Simulation summary

[PBEsol+U] MnZr3O (Pm-3m), -1% [110] uniaxial strain (remark: doubtful): strain energy = 0.857 meV atom⁻¹, tension-positive uniaxial stress = -1.470 GPa
[GGA-PBEsol] Mo2W4HfTa (P-4m2): near-Fermi-level density of states (DOS, window half-width ≈ 0.2 eV) = 0.554 states/eV per atom, G_VRH = 110.9 GPa, Hill Young's modulus EH = 292.0 GPa, C11 = 406.0 GPa, C12 = 213.5 GPa, C13 = 177.7 GPa
[PBEsol+D3(BJ)] Ag5Sr (F-43m): near-Fermi-level density of states (DOS, window half-width ≈ 0.2 eV) = 0.464 states/eV per atom
[HSE06+D3] VMgCaI6 (P312), (0001) in-plane biaxial strain of +1%: lowest Γ-point phonon frequency excluding acoustic modes (imaginary reported as negative) = 45.04 cm⁻¹
[TASK] PtLaSb (F-43m): electron effective mass = 0.03 m0
[DFT-LDA] AgNi4 (C2/m): near-Fermi-level density of states (DOS, window half-width ≈ 0.4 eV) = 1.481 states/eV per atom, spin polarization ratio near the Fermi energy = -55.79 %, largest on-site spin moment = 0.618 Bohr magnetons
[SOGGA] MgNi2In (P4/mmm): V/N = 14 Å3/atom
[HSE] LiLa2RuO6 (C2/m) (remark: not the ground state): total magnetic moment per atom = 0.3 μB per atom